First-principles data

At the DFT-r2SCAN level, Ta4Nb2In3C3 (C2/c, #15) shows a formation energy of -0.49 eV per atom.